r²SCAN gives Ge2TeSe4S2 (space group #5) (remark: doubtful: it includes the strain energy of another functional's geometry) a ΔEf of -0.11 eV atom⁻¹.